When monoclinic Na2BeB2O5 in #15 is calculated with HSE06, the computed band gap is 6.95 eV.

When tetragonal LiMn4N4 in #87 is calculated with r2SCAN, the computed band gap is 0.00 eV.

We ran HSE06+D3 on Sb2OSe2 in P4/nmm and found that its computed band gap is 0.06 eV.

When monoclinic Cs3ErTe3 in #12 is calculated with HSE06 (remark: 4f levels left out), the computed band gap is 2.88 eV.